Computed values

1. VLaO4 in P2_1/c, temperature: 300: Boltzmann equation in PET-MAD, on a structure that the potential relaxed and DFT didn't fractional contribution of the wave-like channel to κph at T = 300 K from the BTE using a machine-learning potential (MLP) 22 %, relative contribution of four-phonon processes to the scattering of heat-carrying modes at 300 K, from the Boltzmann transport equation with a machine-learned potential 7 %, phonon MFP at 50% of cumulative κL at 300 K from the Boltzmann transport equation with an MLIP 7.1 nm
2. BeAs in P2_1/m, temperature: 300: Boltzmann equation in PET-MAD, on a structure that the potential relaxed and DFT didn't fractional contribution of the wave-like channel to κph at T = 300 K from the BTE using a machine-learning potential (MLP) 0.0 %, relative contribution of four-phonon processes to the scattering of heat-carrying modes at 300 K, from the Boltzmann transport equation with a machine-learned potential 9 %, phonon MFP at 50% of cumulative κL at 300 K from the Boltzmann transport equation with an MLIP 66.4 nm
3. TiCu2K2Te4 in C222, temperature: 300: Boltzmann equation in PET-MAD, on a structure that the potential relaxed and DFT didn't fractional contribution of the wave-like channel to κph at T = 300 K from the BTE using a machine-learning potential (MLP) 8 %, relative contribution of four-phonon processes to the scattering of heat-carrying modes at 300 K, from the Boltzmann transport equation with a machine-learned potential 14 %, phonon MFP at 50% of cumulative κL at 300 K from the Boltzmann transport equation with an MLIP 17.2 nm
4. TaRhO4 in I4_1md, temperature: 300: Boltzmann equation in PET-MAD, on a structure that the potential relaxed and DFT didn't fractional contribution of the wave-like channel to κph at T = 300 K from the BTE using a machine-learning potential (MLP) 2 %, relative contribution of four-phonon processes to the scattering of heat-carrying modes at 300 K, from the Boltzmann transport equation with a machine-learned potential 4 %, phonon MFP at 50% of cumulative κL at 300 K from the Boltzmann transport equation with an MLIP 70.2 nm
5. Tl2Cu2TiS4 in C222, temperature: 300: Boltzmann equation in PET-MAD, on a structure that the potential relaxed and DFT didn't fractional contribution of the wave-like channel to κph at T = 300 K from the BTE using a machine-learning potential (MLP) 22 %, relative contribution of four-phonon processes to the scattering of heat-carrying modes at 300 K, from the Boltzmann transport equation with a machine-learned potential 24 %, phonon MFP at 50% of cumulative κL at 300 K from the Boltzmann transport equation with an MLIP 2.7 nm
6. Ga2SrS4 in Cccm, temperature: 300: Boltzmann equation in PET-MAD, on a structure that the potential relaxed and DFT didn't fractional contribution of the wave-like channel to κph at T = 300 K from the BTE using a machine-learning potential (MLP) 5 %, relative contribution of four-phonon processes to the scattering of heat-carrying modes at 300 K, from the Boltzmann transport equation with a machine-learned potential 7 %, phonon MFP at 50% of cumulative κL at 300 K from the Boltzmann transport equation with an MLIP 26.3 nm
7. PtI3 in C2/c, temperature: 300: Boltzmann equation in PET-OMAD, on a structure that the potential relaxed and DFT didn't fractional contribution of the wave-like channel to κph at T = 300 K from the BTE using a machine-learning potential (MLP) 31 %, relative contribution of four-phonon processes to the scattering of heat-carrying modes at 300 K, from the Boltzmann transport equation with a machine-learned potential 18 %, phonon MFP at 50% of cumulative κL at 300 K from the Boltzmann transport equation with an MLIP 6.7 nm
8. CaIBr in P2_1/c, temperature: 300: Boltzmann equation in PET-MAD, on a structure that the potential relaxed and DFT didn't fractional contribution of the wave-like channel to κph at T = 300 K from the BTE using a machine-learning potential (MLP) 18 %, relative contribution of four-phonon processes to the scattering of heat-carrying modes at 300 K, from the Boltzmann transport equation with a machine-learned potential 7 %, phonon MFP at 50% of cumulative κL at 300 K from the Boltzmann transport equation with an MLIP 13.2 nm
9. Mg3ZrN3F in Pmmm, temperature: 300: Boltzmann equation in PET-MAD, on a structure that the potential relaxed and DFT didn't fractional contribution of the wave-like channel to κph at T = 300 K from the BTE using a machine-learning potential (MLP) 6 %, relative contribution of four-phonon processes to the scattering of heat-carrying modes at 300 K, from the Boltzmann transport equation with a machine-learned potential 11 %, phonon MFP at 50% of cumulative κL at 300 K from the Boltzmann transport equation with an MLIP 19.4 nm
10. CuNaO2 in Cmcm, temperature: 300: Boltzmann equation in PET-MAD, on a structure that the potential relaxed and DFT didn't fractional contribution of the wave-like channel to κph at T = 300 K from the BTE using a machine-learning potential (MLP) 4 %, relative contribution of four-phonon processes to the scattering of heat-carrying modes at 300 K, from the Boltzmann transport equation with a machine-learned potential 15 %, phonon MFP at 50% of cumulative κL at 300 K from the Boltzmann transport equation with an MLIP 10.1 nm
11. HgY2S4 in Fd-3m, temperature: 300: Boltzmann equation in PET-MAD, on a structure that the potential relaxed and DFT didn't fractional contribution of the wave-like channel to κph at T = 300 K from the BTE using a machine-learning potential (MLP) 17 %, relative contribution of four-phonon processes to the scattering of heat-carrying modes at 300 K, from the Boltzmann transport equation with a machine-learned potential 8 %, phonon MFP at 50% of cumulative κL at 300 K from the Boltzmann transport equation with an MLIP 5.1 nm
12. SrNaAs in F-43m, temperature: 300, grain: 50: Boltzmann equation in PET-MAD, on a structure that the potential relaxed and DFT didn't fractional contribution of the wave-like channel to κph at T = 300 K from the BTE using a machine-learning potential (MLP) 3 %, relative contribution of four-phonon processes to the scattering of heat-carrying modes at 300 K, from the Boltzmann transport equation with a machine-learned potential 9 %, phonon MFP at 50% of cumulative κL at 300 K from the Boltzmann transport equation with an MLIP 26.8 nm, average lattice thermal conductivity at 300 K for a grain size of 50 nm (BTE, machine-learning potential) 2.02 W/(m K)
13. Ba2OsN4 in C2/m, temperature: 300: Boltzmann equation in PET-OMAD, on a structure that the potential relaxed and DFT didn't fractional contribution of the wave-like channel to κph at T = 300 K from the BTE using a machine-learning potential (MLP) 11 %, relative contribution of four-phonon processes to the scattering of heat-carrying modes at 300 K, from the Boltzmann transport equation with a machine-learned potential 14 %, phonon MFP at 50% of cumulative κL at 300 K from the Boltzmann transport equation with an MLIP 10.4 nm
14. UBe4O7 in F-43m, temperature: 300: Boltzmann equation in PET-OMat, on a structure that the potential relaxed and DFT didn't fractional contribution of the wave-like channel to κph at T = 300 K from the BTE using a machine-learning potential (MLP) 2 %, relative contribution of four-phonon processes to the scattering of heat-carrying modes at 300 K, from the Boltzmann transport equation with a machine-learned potential 3 %, phonon MFP at 50% of cumulative κL at 300 K from the Boltzmann transport equation with an MLIP 102.8 nm
15. α-UNa2O4, temperature: 300: Boltzmann equation in PET-OMat, on a structure that the potential relaxed and DFT didn't fractional contribution of the wave-like channel to κph at T = 300 K from the BTE using a machine-learning potential (MLP) 10 %, relative contribution of four-phonon processes to the scattering of heat-carrying modes at 300 K, from the Boltzmann transport equation with a machine-learned potential 15 %, phonon MFP at 50% of cumulative κL at 300 K from the Boltzmann transport equation with an MLIP 5.9 nm
16. RhBO3 in R-3c, temperature: 300, grain: 20: Boltzmann equation in PET-MAD, on a structure that the potential relaxed and DFT didn't fractional contribution of the wave-like channel to κph at T = 300 K from the BTE using a machine-learning potential (MLP) 1 %, relative contribution of four-phonon processes to the scattering of heat-carrying modes at 300 K, from the Boltzmann transport equation with a machine-learned potential 3 %, phonon MFP at 50% of cumulative κL at 300 K from the Boltzmann transport equation with an MLIP 134.0 nm, average lattice thermal conductivity at 300 K for a grain size of 20 nm (BTE, machine-learning potential) 11.07 W/(m K)
17. BaGeP2O8 in C2/m, temperature: 300: Boltzmann equation in PET-MAD, on a structure that the potential relaxed and DFT didn't fractional contribution of the wave-like channel to κph at T = 300 K from the BTE using a machine-learning potential (MLP) 7 %, relative contribution of four-phonon processes to the scattering of heat-carrying modes at 300 K, from the Boltzmann transport equation with a machine-learned potential 10 %, phonon MFP at 50% of cumulative κL at 300 K from the Boltzmann transport equation with an MLIP 8.0 nm
18. KPtSbO4 in Pnma, temperature: 300: Boltzmann equation in PET-MAD, on a structure that the potential relaxed and DFT didn't fractional contribution of the wave-like channel to κph at T = 300 K from the BTE using a machine-learning potential (MLP) 6 %, relative contribution of four-phonon processes to the scattering of heat-carrying modes at 300 K, from the Boltzmann transport equation with a machine-learned potential 12 %, phonon MFP at 50% of cumulative κL at 300 K from the Boltzmann transport equation with an MLIP 12.8 nm
19. AlHfBaP3 in Cmcm, temperature: 300: Boltzmann equation in PET-MAD, on a structure that the potential relaxed and DFT didn't fractional contribution of the wave-like channel to κph at T = 300 K from the BTE using a machine-learning potential (MLP) 3 %, relative contribution of four-phonon processes to the scattering of heat-carrying modes at 300 K, from the Boltzmann transport equation with a machine-learned potential 9 %, phonon MFP at 50% of cumulative κL at 300 K from the Boltzmann transport equation with an MLIP 30.0 nm
20. LiAlF4 in P21/c, temperature: 300: Boltzmann equation in PET-MAD, on a structure that the potential relaxed and DFT didn't fractional contribution of the wave-like channel to κph at T = 300 K from the BTE using a machine-learning potential (MLP) 10 %, relative contribution of four-phonon processes to the scattering of heat-carrying modes at 300 K, from the Boltzmann transport equation with a machine-learned potential 8 %, phonon MFP at 50% of cumulative κL at 300 K from the Boltzmann transport equation with an MLIP 8.8 nm
21. HgCa6SI6Cl6 in R-3, temperature: 300: Boltzmann equation in PET-MAD, on a structure that the potential relaxed and DFT didn't fractional contribution of the wave-like channel to κph at T = 300 K from the BTE using a machine-learning potential (MLP) 36 %, relative contribution of four-phonon processes to the scattering of heat-carrying modes at 300 K, from the Boltzmann transport equation with a machine-learned potential 10 %, phonon MFP at 50% of cumulative κL at 300 K from the Boltzmann transport equation with an MLIP 14.2 nm
22. YRbAs4O12 in P-31m, temperature: 300: Boltzmann equation in PET-MAD, on a structure that the potential relaxed and DFT didn't fractional contribution of the wave-like channel to κph at T = 300 K from the BTE using a machine-learning potential (MLP) 5 %, relative contribution of four-phonon processes to the scattering of heat-carrying modes at 300 K, from the Boltzmann transport equation with a machine-learned potential 3 %, phonon MFP at 50% of cumulative κL at 300 K from the Boltzmann transport equation with an MLIP 18.2 nm
23. CsBe2(BO3)F2 in R32, temperature: 300: Boltzmann equation in PET-MAD, on a structure that the potential relaxed and DFT didn't fractional contribution of the wave-like channel to κph at T = 300 K from the BTE using a machine-learning potential (MLP) 8 %, relative contribution of four-phonon processes to the scattering of heat-carrying modes at 300 K, from the Boltzmann transport equation with a machine-learned potential 20 %, phonon MFP at 50% of cumulative κL at 300 K from the Boltzmann transport equation with an MLIP 5.0 nm
24. SrHgGeSe4 in Ama2, temperature: 300: Boltzmann equation in PET-MAD, on a structure that the potential relaxed and DFT didn't fractional contribution of the wave-like channel to κph at T = 300 K from the BTE using a machine-learning potential (MLP) 24 %, relative contribution of four-phonon processes to the scattering of heat-carrying modes at 300 K, from the Boltzmann transport equation with a machine-learned potential 16 %, phonon MFP at 50% of cumulative κL at 300 K from the Boltzmann transport equation with an MLIP 8.3 nm
25. BiCs3S4 in R3c, temperature: 300: Boltzmann equation in PET-MAD, on a structure that the potential relaxed and DFT didn't fractional contribution of the wave-like channel to κph at T = 300 K from the BTE using a machine-learning potential (MLP) 37 %, relative contribution of four-phonon processes to the scattering of heat-carrying modes at 300 K, from the Boltzmann transport equation with a machine-learned potential 12 %, phonon MFP at 50% of cumulative κL at 300 K from the Boltzmann transport equation with an MLIP 3.0 nm
26. GaCuO2 in R-3m, temperature: 300: Boltzmann equation in PET-MAD, on a structure that the potential relaxed and DFT didn't fractional contribution of the wave-like channel to κph at T = 300 K from the BTE using a machine-learning potential (MLP) 1 %, relative contribution of four-phonon processes to the scattering of heat-carrying modes at 300 K, from the Boltzmann transport equation with a machine-learned potential 15 %, phonon MFP at 50% of cumulative κL at 300 K from the Boltzmann transport equation with an MLIP 93.4 nm
27. KNaBe2P2 in P-3m1, temperature: 300: Boltzmann equation in PET-MAD, on a structure that the potential relaxed and DFT didn't fractional contribution of the wave-like channel to κph at T = 300 K from the BTE using a machine-learning potential (MLP) 0.0 %, relative contribution of four-phonon processes to the scattering of heat-carrying modes at 300 K, from the Boltzmann transport equation with a machine-learned potential 16 %, phonon MFP at 50% of cumulative κL at 300 K from the Boltzmann transport equation with an MLIP 21.4 nm
28. LiRb2SeBr in P4/nmm, temperature: 300: Boltzmann equation in PET-MAD, on a structure that the potential relaxed and DFT didn't fractional contribution of the wave-like channel to κph at T = 300 K from the BTE using a machine-learning potential (MLP) 13 %, relative contribution of four-phonon processes to the scattering of heat-carrying modes at 300 K, from the Boltzmann transport equation with a machine-learned potential 18 %, phonon MFP at 50% of cumulative κL at 300 K from the Boltzmann transport equation with an MLIP 6.0 nm
29. HfTl4Se4 in C2/m, temperature: 300: Boltzmann equation in PET-MAD, on a structure that the potential relaxed and DFT didn't fractional contribution of the wave-like channel to κph at T = 300 K from the BTE using a machine-learning potential (MLP) 13 %, relative contribution of four-phonon processes to the scattering of heat-carrying modes at 300 K, from the Boltzmann transport equation with a machine-learned potential 18 %, phonon MFP at 50% of cumulative κL at 300 K from the Boltzmann transport equation with an MLIP 10.1 nm
30. Sr2CSO6 in Pm, temperature: 300: Boltzmann equation in PET-MAD, on a structure that the potential relaxed and DFT didn't fractional contribution of the wave-like channel to κph at T = 300 K from the BTE using a machine-learning potential (MLP) 19 %, relative contribution of four-phonon processes to the scattering of heat-carrying modes at 300 K, from the Boltzmann transport equation with a machine-learned potential 16 %, phonon MFP at 50% of cumulative κL at 300 K from the Boltzmann transport equation with an MLIP 8.2 nm
31. chalcopyrite GaAgSe2 in I-42d, temperature: 300: Boltzmann equation in PET-MAD, on a structure that the potential relaxed and DFT didn't fractional contribution of the wave-like channel to κph at T = 300 K from the BTE using a machine-learning potential (MLP) 13 %, relative contribution of four-phonon processes to the scattering of heat-carrying modes at 300 K, from the Boltzmann transport equation with a machine-learned potential 26 %, phonon MFP at 50% of cumulative κL at 300 K from the Boltzmann transport equation with an MLIP 12.9 nm
32. Rb2PtSe2 in Immm, temperature: 300: Boltzmann equation in PET-MAD, on a structure that the potential relaxed and DFT didn't fractional contribution of the wave-like channel to κph at T = 300 K from the BTE using a machine-learning potential (MLP) 3 %, relative contribution of four-phonon processes to the scattering of heat-carrying modes at 300 K, from the Boltzmann transport equation with a machine-learned potential 14 %, phonon MFP at 50% of cumulative κL at 300 K from the Boltzmann transport equation with an MLIP 12.8 nm